First-principles data

| Compound | Space group | Case | Method | Inelastic lifetime τ of 2 eV electrons in the G0W0 approximation [fs] | G0W0 electron inelastic mean free path at 2 eV [nm] | Inelastic lifetime τ of 2 eV holes in the G0W0 approximation [fs] | G0W0 hole inelastic mean free path at 2 eV [nm] | G0W0 electron inelastic mean free path at 5 eV [nm] |
|---|---|---|---|---|---|---|---|---|
| Zr2TiN | Immm | start: r²SCAN | G₀W₀@r2SCAN | 4.0 | 1.3 | 2.9 | 0.8 | 0.4 |